Simulation summary

| crystal | system | functional | remark | adsorption energy (negative if bound) [eV] |
|---|---|---|---|---|
| EtCpH adsorbed on α-cristobalite SiO2(101) with 4.9 single silanols per nm² | adsorbed without dissociation, 0.61/nm² | RPBE-D3//r²SCAN+rVV10 | the same calculation in r2SCAN+rVV10 missed its lab check | -0.69 |